Simulation summary

Pt4CoV5(110) surface in P4/mmm, film 3.8 angstroms in thickness; DFT-HSE06 (remark: doubtful: it includes the strain energy of another functional's geometry); surface energy 2.72 J m⁻²